Calculated properties

tetragonal Bi3FeRh4La2 (P-4m2); HSE06 (remark: not the ground state); atomic volume: 22.0 Å^3/atom
tetragonal potassium hexafluoroaluminate (I4/m); PET-MAD-S 1.6+D3(BJ) (machine-learned potential); atomic volume: 15.1 Å^3/atom
monoclinic SnNaPO5 (C2/c); HSE06; atomic volume: 12.1 Å^3/atom
triclinic In3Al3Se2S4 (P1); SOGGA; atomic volume: 20.5 Å^3/atom
monoclinic SnV2WS8 (P2/m); r2SCAN+D3(BJ) (remark: doubtful); atomic volume: 19.2 Å^3/atom
hexagonal Cu3Fe2Ge (P6_3/mmc); r²SCAN; atomic volume: 12.5 Å^3/atom
tetragonal Co4TaSi5 (P4/mmm); GGA-PBEsol; atomic volume: 11.3 Å^3/atom
tetragonal Al4Ni3Ru (P4/mmm); N12-SX; atomic volume: 12.1 Å^3/atom